Computed values

| Formula | Symmetry | Case | Method | Remark | Result |
|---|---|---|---|---|---|
| PuS2I2 | C2/m | - | hybrid DFT (HSE06) | - | theoretical Eg (1L) 1.35 eV |
| DyNi2Ga3 | P6/mmm | dilute Mo solute | DFT (r2SCAN) | it replaces Ga; with a chemical potential of -0.51 eV for the replaced atom | dissolution energy from the elemental solute 1.00 eV |